DFT results

Ta5Ni4P4 (P-1), Co atom occupying a Ni lattice site, 1 out of 8 by OFR2 → N(E) within ~0.4 eV of EF 0.449 states/eV per atom
BaCo2Si2 (I4/mmm) by r2SCAN → lattice parameter a 3.899 Å, c-axis length 12.29 Å
In4GaAs5 (I-4m2), (100) surface, 4.2 Å film by LDA (remark: doubtful: it includes the strain energy of another functional's geometry) → specific surface energy 0.58 J m-2
ScSe2 (P-1) by rVV10 → calculated direct band gap 1.335 eV
FeCo3Ge (Cmcm), (0 0 1)-oriented surface, film 7.9 angstroms in thickness by HSE03 (remark: doubtful: it includes the strain energy of another functional's geometry) → specific surface energy 1.84 J m-2
MnNiSTe (R3m), neutral Mn-on-Te antisite, 28-atom cell by LDA → N(E) within ~0.4 eV of EF 0.631 states/eV per atom, electron spin polarization in an energy window around EF 30.85 %, total spin magnetic moment of the cell 29.34 μB, largest local magnetic moment (spin contribution) 3.980 μB
Hf2NbAl (Cmcm), (0 1 0)-oriented surface, film 4.9 angstroms in thickness by HSEsol (remark: doubtful: it includes the strain energy of another functional's geometry) → specific surface energy 2.26 J m-2
FeCoAl2 (P4/mmm), Pt substituting for Co, 1 in 8 by rev-vdW-DF2 (remark: doubtful: it includes the strain energy of another functional's geometry) → substitutional energy -0.87 eV